We ran HSE on the Cl$_\text{C}$–C$_\text{Si}$ complex in 4H-SiC (space group P6$_{3}$mc, no. 186) (remark: C_Si–Cl_C can rearrange into a lower defect; shallow levels aren't counted) and found that its highest stable charge is 3 e.
We ran HSE on Mg on Zn's site next to W on In's site in InGaZnO4 (space group P2/m) (an ordered alloy) (remark: Mg_Zn–W_In(+3) may not be converged; shallow levels aren't counted) and found that its highest stable charge is 3 e.
We ran HSE on Ag$_\text{Zn}$ in sphalerite (ZnS) (remark: shallow levels aren't counted) and found that its highest stable charge is 1 e and its lowest stable charge is -1 e.
When the Sc$_\text{Mg}$–Al$_\text{Mg}$ complex in B1 MgO is calculated with HSE (remark: shallow levels aren't counted), the highest stable charge is 2 e and the lowest stable charge is 1 e.
We ran HSE on the F$_\text{O}$–F$_\text{O}$ complex in C-type Y$_{2}$O$_{3}$ (remark: shallow levels aren't counted) and found that its highest stable charge is 2 e and its lowest stable charge is -2 e.
When the Zn$_\text{Ga}$–Be$_\text{Ga}$ complex in wurtzite GaN is calculated with HSE (remark: the host may rearrange around Be_Ga–Zn_Ga(+1); shallow levels aren't counted), the highest stable charge is 1 e.
When the Va$_\text{Ca}$–O$_\text{F}$ complex in α-CaF$_{2}$ is calculated with HSE (remark: O_F–v_Ca can rearrange into a lower defect; shallow levels aren't counted), the highest stable charge is 2 e.
We ran HSE on Hf on Ga's site next to Zn on Ga's site in β-Ga2O3 (space group C2/m) (remark: shallow levels aren't counted) and found that its highest stable charge is 1 e and its lowest stable charge is 0 e.
We ran HSE on the H$_\text{i}$–Nb$_\text{Zr}$ complex in monoclinic ZrO$_{2}$ (space group P2$_{1}$/c, no. 14) (remark: shallow levels aren't counted) and found that its highest stable charge is 2 e and its lowest stable charge is -2 e.